Simulation summary

Rh (Fm-3m), in hydrostatic tension by r2SCAN → triaxial modulus 3B (three times the bulk modulus) 842 GPa
Si (Fd-3m), in hydrostatic tension by r2SCAN → triaxial modulus 3B (three times the bulk modulus) 293 GPa
AlRu (Pm$\bar{3}$m), under isotropic tensile stress by r2SCAN → triaxial modulus 3B (three times the bulk modulus) 665 GPa